Within RPBE-D3//r²SCAN+rVV10, WF₆ on the rutile SnO₂ (110) surface, bare (0.78 intact molecules per nm²) (remark: not checked against measurements; partly dissociated, with a bond stretched by over 18%; depends on the slab's thickness) is found to have an adsorption energy, defined as E(adsorbate/surface) − E(surface) − E(free adsorbate) of -0.78 eV.